Calculations on 1T-VSeS (space group P3m1) with r2SCAN+rVV10 yield a free-carrier plasma frequency of 1.41 eV, an rms band velocity at the Fermi level of 2.21 ×10⁵ m/s, a ρ·λ of 83.5 ×10⁻¹⁶ Ω m², an ω_p,min of 0.38 eV, a largest intraband plasma frequency of 1.70 eV and a figure of merit ρλ along the optimal transport axis of 59.4 ×10⁻¹⁶ Ω m². With r2SCAN+U, we obtain for FrCo3O6 (space group C2/m) a spacing between the uppermost valence band and the next one of like spin of 0.00 eV. Calculations on monoclinic PuBr2Cl5 (space group #12) with r2SCAN+rVV10 yield a magnitude of m_s(Pu) with SOC of 3.18 μB. Calculations on Mo2Si4O7(PO4)4 (space group P-1) with r2SCAN+U yield an EFG V_zz (Mo) of -3.22 ×10²¹ V/m², an EFG asymmetry (Mo) of 0.71, an abs(C_Q) for Mo of 1.71 MHz and a Mo NQR frequency ν_NQR (highest line) of 0.476 MHz.